## amorphous InGaZnO4 (cooled at 3 K/ps), Ga atom (bonded to 4 O; to 5 O without the defect; 2.13 Å from the defect) at an O vacancy holding one H (charge +1; as H on metal; the missing O was bonded to 2 Ga and 1 Zn; nearest metals Ga at 1.7 Å, Zn at 1.8 Å, Ga at 2.1 Å, Zn at 3.6 Å and In at 3.6 Å)
HSE06 on r2SCAN geometries results
remark: such values missed their lab check; a learned potential made the glass; includes a lasting rearrangement of the glass
nuclear quadrupole coupling constant C_Q of ⁷¹Ga: -22.3 MHz